Simulation summary

Within PBEsol, Pd1 S2(010) (No. 61) (film thickness 11.2 Å) is found to have an average nearest-neighbor distance of 2.154 angstrom, a separation of the film's two opposite outermost atomic planes of 9.930 angstrom and a shortest nearest-neighbor distance of 2.069 angstrom.

Within PBEsol, C2 Si1(10$\bar{1}$1) (No. 164) (film thickness 11.9 Å) is found to have an average nearest-neighbor distance of 1.619 angstrom, a separation of the film's two opposite outermost atomic planes of 11.15 angstrom and a shortest nearest-neighbor distance of 1.373 angstrom.

rocksalt HfN(001) (No. 225) (film thickness 6.8 Å) was studied in PBEsol, where its average nearest-neighbor distance equals 2.187 angstrom, its separation of the film's two opposite outermost atomic planes equals 4.688 angstrom and its shortest nearest-neighbor distance equals 2.116 angstrom.

O2 Ru1(110) (No. 141) (film thickness 4.0 Å) was studied in PBEsol, where its average nearest-neighbor distance equals 1.893 angstrom, its separation of the film's two opposite outermost atomic planes equals 2.655 angstrom and its shortest nearest-neighbor distance equals 1.882 angstrom.

Within PBEsol, C1 Mo1 N1 Ti3(010) (No. 44) (film thickness 8.4 Å) is found to have an average nearest-neighbor distance of 2.024 angstrom, a separation of the film's two opposite outermost atomic planes of 6.576 angstrom and a shortest nearest-neighbor distance of 1.980 angstrom.

ordered Ge$_{0.5}$Si$_{0.5}$O$_2$(110) (No. 109) (film thickness 8.6 Å) was studied in PBEsol, where its average nearest-neighbor distance equals 1.776 angstrom, its separation of the film's two opposite outermost atomic planes equals 8.401 angstrom and its shortest nearest-neighbor distance equals 1.710 angstrom.

A 2D slab of In1 Sb1 Se3 (No. 160) (1L) was studied in PBE+D3(BJ), where its average nearest-neighbor distance equals 2.766 angstrom, its height difference Δz between the highest and lowest atoms equals 6.592 angstrom and its unit-cell edge length a equals 3.991 angstrom.

Within PBEsol, a film, in (001) orientation, of ordered Ga$_{0.2}$Al$_{0.8}$ (around 12 Å thick, {311} surface in the parent cubic setting, substitutional Tl on the outermost Al sites) is found to have an average nearest-neighbor distance of 2.826 angstrom, a height difference Δz between the highest and lowest atoms of 11.75 angstrom and a d$_{NN}$ between a substituted site and the rest of the film of 3.034 angstrom.

Within PBEsol, Co1 Ni1(110) (No. 123) (film thickness 3.5 Å) is found to have an average nearest-neighbor distance of 2.346 angstrom, a separation of the film's two opposite outermost atomic planes of 1.649 angstrom and a shortest nearest-neighbor distance of 2.322 angstrom.

B5 N2 P3(010) (No. 44) (film thickness 14.8 Å) was studied in PBE, where its average nearest-neighbor distance equals 1.703 angstrom, its separation of the film's two opposite outermost atomic planes equals 13.65 angstrom and its shortest nearest-neighbor distance equals 1.512 angstrom.

Within r2SCAN, the (110) surface plane of hawleyite (CdS) (film thickness 12.4 Å) is found to have an average nearest-neighbor distance of 2.503 angstrom, a separation of the film's two opposite outermost atomic planes of 10.73 angstrom and a shortest nearest-neighbor distance of 2.468 angstrom.

As2 Cd2 Sr1(10$\bar{1}$1) (No. 164) (film thickness 6.8 Å) was studied in PBEsol, where its average nearest-neighbor distance equals 2.740 angstrom, its separation of the film's two opposite outermost atomic planes equals 4.416 angstrom and its shortest nearest-neighbor distance equals 2.627 angstrom.